Computed values

| compound | space group | system | functional | result |
|---|---|---|---|---|
| Ag5F4Cl | No. 87 | - | GGA-PBEsol | DOS within ~0.2 eV of EF 0.169 states/eV per atom |
| Mo3Al | No. 225 | in the unit cell of Fe3Al | r²SCAN | DOS within ~0.2 eV of EF 0.537 states/eV per atom; average band velocity magnitude at EF 6.195 10⁵ m/s |
| Sc2CrAg | No. 123 | - | TM | DOS within ~0.2 eV of EF 0.885 states/eV per atom; average band velocity magnitude at EF 2.705 10⁵ m/s; spin polarization around the Fermi energy -43.17 %; maximum site-projected spin moment 2.290 μ_B |
| AgAl5 | No. 164 | - | GGA-PBEsol | DOS within ~0.2 eV of EF 0.401 states/eV per atom |
| Ti2Cr2N3 | No. 139 | - | r²SCAN | DOS within ~0.2 eV of EF 0.584 states/eV per atom |
| Zr3PdNiCuAl3 | No. 174 | +1.5% equibiaxial strain in (11-20), other strain components zero | HSE | DOS within ~0.2 eV of EF 0.438 states/eV per atom; energy relative to the unstrained structure 7.085 meV/atom; average of the two in-plane principal stresses (tension taken as positive) 4.308 GPa |
| SrTaO3 | I4/mcm | - | HSE | DOS within ~0.2 eV of EF 0.200 states/eV per atom |
| Ba2SrGaO | No. 123 | - | LAK | DOS within ~0.2 eV of EF 0.664 states/eV per atom |